Calculated properties

TiVPtSe6 (Cm) by HSE06+D3(BJ) (remark: doubtful: it includes the strain energy of another functional's geometry) → enthalpy of formation -0.8 eV atom⁻¹
Al₂ScSi (I4̄m2, no. 119) by PET-MAD-S 1.6 (machine-learned potential) → enthalpy of formation -0.4 eV atom⁻¹
Ba₃GaGe₆Pd₃Si₂ (Fmm2, no. 42) by PET-OMAD-S (machine-learned potential) → enthalpy of formation -0.6 eV atom⁻¹
Zr8Cu (I4/mmm) by PET-OMat-S (machine-learned potential) → enthalpy of formation 0.0 eV atom⁻¹
C₂MoU (Pnma, no. 62) by r2SCAN+D3(BJ)-ATM → enthalpy of formation -0.4 eV atom⁻¹
AlAsGa₂Se₃ (Cm, no. 8) by hybrid DFT (HSE06) → enthalpy of formation -0.7 eV atom⁻¹
TaTiW₄ (Cmmm, no. 65) by DFT (r2SCAN) → enthalpy of formation -0.1 eV atom⁻¹
Mn3Fe3Co (R3m) by optPBE-vdW (remark: not the ground state; doubtful: it includes the strain energy of another functional's geometry) → enthalpy of formation 0.1 eV atom⁻¹
ordered CdSe₀.₂₅Te₀.₇₅ (Amm2, no. 38) by BLYP (remark: doubtful: it includes the strain energy of another functional's geometry) → enthalpy of formation -0.5 eV atom⁻¹
GdNbO₄ (gadolinium orthoniobate) (I4₁/amd, no. 141) by DFT-PBEsol → enthalpy of formation -3.2 eV atom⁻¹
ordered Mo₀.₅W₁.₅CrPdN (Fmmm, no. 69) by DFT (r2SCAN) → enthalpy of formation 0.0 eV atom⁻¹
GeMg₅O₈Zn (Immm, no. 71) by DFT (r2SCAN) → enthalpy of formation -2.6 eV atom⁻¹